[PET-OMat-S (machine-learned potential)] MoTi₃C₄ [C2/m] (remark: without LO-TO splitting): highest zone-center phonon frequency = 708 cm⁻¹
[PET-MAD-S 1.6 (machine-learned potential)] AgPSe [Pnma] (remark: without LO-TO splitting): highest zone-center phonon frequency = 405 cm⁻¹
[SevenNet-l3i5 (machine-learned potential)] Zn2OSe [I-42d] (remark: without LO-TO splitting): highest zone-center phonon frequency = 401 cm⁻¹
[SevenNet-0 (machine-learned potential)] Nb₂TaO₆ [P4₂/mnm] (remark: without LO-TO splitting): highest zone-center phonon frequency = 702 cm⁻¹
[SevenNet-l3i5 (machine-learned potential)] BiSnNi [R3̄m] (remark: without LO-TO splitting): highest zone-center phonon frequency = 182 cm⁻¹
[PET-MAD-S 1.6 (machine-learned potential)] CaAu3Sn3 [P21/m] (remark: without LO-TO splitting): highest zone-center phonon frequency = 164 cm⁻¹
[MACE-MPA-0 (machine-learned potential)] Ta2PtPd4 [C2/m] (remark: without LO-TO splitting): highest zone-center phonon frequency = 187 cm⁻¹
[MACE-MPA-0 (machine-learned potential)] SnLa₅Te₄ [I4/m] (remark: without LO-TO splitting): highest zone-center phonon frequency = 131 cm⁻¹
[DFT-PBEsol] GaGeSb [R-3m] (remark: without LO-TO splitting): highest zone-center phonon frequency = 248 cm⁻¹
[PET-OMat-S (machine-learned potential)] Sn₄Au₅ [I4/m] (remark: without LO-TO splitting): highest zone-center phonon frequency = 150 cm⁻¹
[MACE-MPA-0 (machine-learned potential)] Ga₃Co₂La₃ [C2/m] (remark: without LO-TO splitting): highest zone-center phonon frequency = 228 cm⁻¹
[MEAM (force field)] Co₃Fe₃Mn [R3m] (remark: without LO-TO splitting): highest zone-center phonon frequency = 277 cm⁻¹